Computed values

Formula & Case & Functional & Remark & Lower limit on log10 of the uptake rate on Cl-terminated Si normalized to that on SiO$_{2}$ at 400 °C & Lower limit on log10 of the uptake rate on Cl-terminated Si normalized to that on SiO$_{2}$ at 500 °C & Lower limit on log10 of the uptake rate on Cl-terminated Si normalized to that on SiO$_{2}$ at 600 °C & Upper-bound log10 relative uptake rate on Cl-passivated Si with respect to SiO$_{2}$ at 400 °C & Upper-bound log10 relative uptake rate on Cl-passivated Si with respect to SiO$_{2}$ at 500 °C & Upper-bound log10 relative uptake rate on Cl-passivated Si with respect to SiO$_{2}$ at 600 °C \\
\hline
Si(100)-(2×1), with one Cl on each dimer atom versus amorphous SiO2 with 4.1 OH per nm² & initial uptake of BCl3 with no inhibitor, precursor at 10 Pa & transition-state theory on r²SCAN+rVV10 (no better than guessing on published processes) & this method missed its lab check on sticking probabilities; first steps on ideal surfaces, not a film's selectivity; one patch of a glass that a learned potential made; the limits are for a further step that takes 1 s or no time; the slab has a lower form; this approach missed its lab check on selectivity & -29.3 & -27.1 & -25.4 & -24.9 & -21.8 & -19.4 \\